Calculated properties

When LaGeBi (Cmcm) is calculated with DFT-r2SCAN, the E<sub>form</sub> is -0.82 eV atom⁻¹.
We ran r²SCAN+rVV10 on In<sub>2</sub>AlI<sub>7</sub> (P1) and found that its E<sub>form</sub> is -0.64 eV atom⁻¹.
We ran r²SCAN+rVV10 on Cs<sub>2</sub>IrO<sub>3</sub> (Immm) and found that its E<sub>form</sub> is -1.30 eV atom⁻¹.
We ran DFT-r2SCAN on K3SbS4 (I-43m) and found that its E<sub>form</sub> is -1.07 eV atom⁻¹.